At the PET-OMat-S (machine-learned potential) level, carbon-site nitrogen (site 4 of 6) in Sn2Si5C6Ge (R3m) (1/18 substitution) shows a substitution energy of 0.1 eV. According to rVV10, sulfur-site iodine (3-fold site) in Bi3S4 (R-3m) (1/16 substitution) has a substitution energy of 0.4 eV. According to SCAN, phosphorus-site tellurium (9-fold site) in TiIrP (P31m) (1/9 substitution) (remark: doubtful: it includes the strain energy of another functional's geometry) has a substitution energy of 2.7 eV. According to GGA-PBEsol, antimony-site bismuth (site 3 of 3) in In6P2AsSb3 (Pm) (1/6 substitution) has a substitution energy of 0.4 eV. According to r2SCAN+rVV10, tellurium-site sulfur (site 3 of 4) in Nb2MoSe2Te4 (P3m1) (1/16 substitution) has a substitution energy of -1.4 eV. At the BEEF-vdW level, zinc-site aluminum (site 1 of 3) in Mg3La2Zn3 (R3m) (1/12 substitution) (remark: doubtful: it includes the strain energy of another functional's geometry) shows a substitution energy of 0.2 eV. According to r²SCAN, aluminum-site niobium in B2 RhAl (Pm-3m) (1/16 substitution) has a substitution energy of 2.3 eV. At the GGA-PBEsol level, P substituting for N (next to 5 Sc and 1 Ti) in Sc2TiN3 (I4/mmm) (1 in 15) shows a substitution energy of 3.9 eV. According to GGA-PBEsol, Cu substituting for Pb in β-PbO2 (P42/mnm) (1 in 8) has a substitution energy of 3.4 eV. At the GGA-PBEsol level, cadmium-site strontium in stannite-type Cu2CdSnTe4 (1/4 substitution) (remark: doubtful) shows a substitution energy of -1.4 eV. According to LDA, nickel-site cobalt (5-fold site) in Sr2CuNi3Sb4 (C222) (1/9 substitution) (remark: doubtful: it includes the strain energy of another functional's geometry) has a substitution energy of 0.4 eV. According to PET-OMat-S (machine-learned potential), bismuth-site arsenic in Pt9In2Bi (P4/mmm) (1/4 substitution) has a substitution energy of 0.1 eV. At the r2SCAN+SOC level, silicon-site tin in BeHfSi (P6_3/mmc) (1/24 substitution) (remark: doubtful: it includes the strain energy of another functional's geometry) shows a substitution energy of 2.0 eV. At the MACE-MPA-0+D3(BJ) (machine-learned potential) level, phosphorus-site nitrogen in Ga4Al2PAs5 (R3) (1/4 substitution) shows a substitution energy of 0.9 eV. At the GGA-PBEsol level, carbon-site germanium in MnCO3 (P2/c) (1/6 substitution) (remark: not the ground state) shows a substitution energy of 1.0 eV. At the r2SCAN+D3(BJ)-ATM level, aluminum-site silicon in CaAu8Al4 (C2/m) (1/8 substitution) shows a substitution energy of 1.2 eV.